Calculated properties

crystal; space group; method; result
C2H2CdIN3S; Pbcn; r2SCAN+rVV10; "zz component of the I electric-field-gradient tensor in its principal axis system -21.6 ×10²¹ V/m²; asymmetry parameter of the electric field gradient at I 0.59; I quadrupolar coupling constant C_Q (absolute value) 359 MHz; position of the highest-frequency peak in the iodine NQR spectrum 102 MHz"
BaCuSn3; I4mm; r²SCAN; "shortest Cu–Sn bond length 2.64 Å; shortest Ba–Sn bond length 3.63 Å"
Cs2PbSn2Se4; C2/m; r2SCAN + SOC; "VB spin splitting 0.00 meV; spin-splitting coefficient α_VB 0.00 eV Å; spin-splitting energy ΔE (CB) 0.00 meV; spin-splitting parameter α of the conduction band 0.00 eV Å"
Zr6PdBi2; P-62m; r²SCAN; DOS at E_F 0.65 per eV per atom
NbVGa; Imma; r²SCAN; "average QTAIM charge of Nb 0.52 e; average QTAIM charge of V 0.33 e; average QTAIM charge of Ga -0.85 e"
Na2Mg(SO4)2·16H2O; P-1; r2SCAN+rVV10; "modulus of rigidity 9.8 GPa; modulus of elasticity in tension 26.4 GPa; Poisson's ratio 0.35; crystallographic density D_x 1.68 g/cm³; bulk modulus 28.2 GPa; universal anisotropy index A^U 0.84"
CrNi5; Cmmm; r²SCAN; "Ni–Ni nearest-neighbor distance 2.45 Å; shortest Cr–Ni bond length 2.48 Å"
Ca2Al2Se5; P-3m1; r2SCAN+rVV10; "bulk modulus divided by modulus of rigidity 1.88; longitudinal sound velocity 4.10 km/s; transverse sound velocity 2.29 km/s; v_m 2.55 km/s; Debye temperature θ_D 257 K; κ_min 0.55 W m-1 K-1"